Sr₂ZnAsBi (space group Cmc2₁, No. 36), neutral Sr vacancy (VSr) (10-fold site), 30-atom supercell, referenced to the pure elements by r²SCAN (remark: doubtful) -> formation energy 4.04 eV
TaPd9Zn2 (space group P4/mmm), neutral Zn vacancy, 48-atom cell, from the pure elements by r2SCAN+SOC (remark: doubtful: it includes the strain energy of another functional's geometry) -> formation energy 2.60 eV
calcium silver copper arsenide Ca₂AgCu₄As₃ (space group P4̄m2, No. 115), neutral As vacancy (VAs) (4-fold site), 30-atom supercell, referenced to the pure elements by optPBE-vdW (remark: doubtful: it includes the strain energy of another functional's geometry) -> formation energy 1.82 eV
Y-Rh-Pd compound Y₄Rh₃Pd (space group P4/mmm, No. 123), neutral Pd antisite on the Rh site (PdRh) (site 2 of 3), 32-atom supercell, referenced to the pure elements by r2SCAN+SOC (remark: doubtful: it includes the strain energy of another functional's geometry) -> formation energy -0.05 eV
zirconium titanium carbide ZrTi₃C₂ (space group P3̄m1, No. 164), neutral Zr antisite on the Ti site (ZrTi), 36-atom supercell, referenced to the pure elements by rev-vdW-DF2 (remark: doubtful: it includes the strain energy of another functional's geometry) -> formation energy 0.17 eV
strontium niobium aluminum oxide Sr₃NbAl₂O₉ (space group P3̄m1, No. 164), neutral Nb antisite on the Al site (NbAl), 45-atom supercell, referenced to the pure elements by LDA (remark: doubtful: it includes the strain energy of another functional's geometry) -> formation energy -3.43 eV
radium yttrium osmium oxide Ra₂YOsO₆ (space group I4/mmm, No. 139), neutral Ra vacancy (VRa), 40-atom supercell, referenced to the pure elements by GGA-PBEsol (remark: not the ground state) -> formation energy 5.04 eV
Cd4OF6 (space group P42/nmc), neutral Cd interstitial, 44-atom cell, from the pure elements by BLYP (remark: doubtful: it includes the strain energy of another functional's geometry) -> formation energy 2.89 eV
tin silicide SnSi₃ (space group P4̄m2, No. 115), neutral interstitial Sn (Snᵢ), 32-atom host supercell, Si-rich regime by PET-OMat-S (machine-learned potential) -> formation energy 2.60 eV
Sr-Ag-In compound Sr₅Ag₂In (space group Fmmm, No. 69), neutral In antisite on the Ag site (InAg) (site 2 of 2), 32-atom supercell, referenced to the pure elements by HSE (remark: doubtful: it includes the strain energy of another functional's geometry) -> formation energy -0.25 eV
Ca-Y-Pt compound CaYPt₂ (space group P4/mmm, No. 123), neutral Ca vacancy (VCa), 32-atom supercell, referenced to the pure elements by GGA-PBEsol -> formation energy 2.82 eV
Pb₇S₃SeTe₃ (space group Cm, No. 8), neutral Pb vacancy (VPb) (site 6 of 7), 42-atom supercell, referenced to the pure elements by mBEEF (remark: doubtful: it includes the strain energy of another functional's geometry) -> formation energy 1.96 eV
Cs₂NbClI₅ (space group I4mm, No. 107), neutral I vacancy (VI) (site 2 of 2), 36-atom supercell, referenced to the pure elements by MACE-MPA-0 (machine-learned potential) -> formation energy 1.17 eV
calcium cadmium iodide Ca₂CdI₆ (space group C2/m, No. 12), neutral I vacancy (VI) (next to 2 Ca and 1 Cd), 27-atom supercell, referenced to the pure elements by LDA (remark: doubtful: it includes the strain energy of another functional's geometry) -> formation energy 3.26 eV
Ag-In-Al compound Ag₁₂InAl₃ (space group P4/mmm, No. 123), neutral N interstitial (Nᵢ), 32-atom supercell, referenced to the pure elements by GGA-PBEsol -> formation energy 1.17 eV
RuCo3Cu2 (space group Amm2), neutral Co vacancy (next to 4 Co, 4 Cu and 4 Ru), 36-atom cell, from the pure elements by GGA-PBEsol -> formation energy 1.77 eV
rubidium iron gallium fluoride RbFeGaF₆ (space group P312, No. 149), neutral F vacancy (VF), 27-atom supercell, referenced to the pure elements by r²SCAN -> formation energy 5.22 eV
Ba-Rh-Au compound Ba₈RhAu₄ (space group R3̄m, No. 166), neutral Rh antisite on the Au site (RhAu) (site 1 of 2), 26-atom supercell, referenced to the pure elements by r2SCAN+D3(BJ)-ATM -> formation energy 1.80 eV
Hf₂VS₄Te₂, neutral vanadium antisite on the Te site in a sheet, 27-atom supercell, referenced to the pure elements by r²SCAN -> formation energy 2.50 eV
scandium nickel arsenide ScNi₄As₂ (space group P4₂/mnm, No. 136), neutral As vacancy (VAs), 28-atom supercell, referenced to the pure elements by r2SCAN-L (remark: doubtful: it includes the strain energy of another functional's geometry) -> formation energy 2.46 eV
Ru-Rh compound RuRh₂ (space group I4/mmm, No. 139), neutral Ru vacancy (VRu), 27-atom host supercell, Ru-rich regime by HSE (remark: doubtful: it includes the strain energy of another functional's geometry) -> formation energy 2.67 eV
silver indium fluoride Ag₅InF₈ (space group I4̄, No. 82), neutral Ag vacancy (VAg) (4-fold site), 28-atom supercell, referenced to the pure elements by SCAN+rVV10 (remark: doubtful: it includes the strain energy of another functional's geometry) -> formation energy 1.06 eV
Rh-Pt-Al compound RhPtAl₂ (space group Cmmm, No. 65), neutral Al antisite on the Pt site (AlPt), 32-atom supercell, referenced to the pure elements by GGA-PBEsol -> formation energy 2.12 eV
Nb-Al compound Nb₈Al (space group Fmmm, No. 69), neutral Al vacancy (VAl), 36-atom host supercell, Al-rich regime by GGA-PBEsol -> formation energy 3.54 eV